Calculated properties

According to hybrid DFT (HSE06), Ge on P's site in In4AsP3 (P-43m) (an ordered alloy) (remark: not converged with the cell's size; not checked against measurements) has an emission width at 300 K (electron capture at charge 0) of 0.28 eV.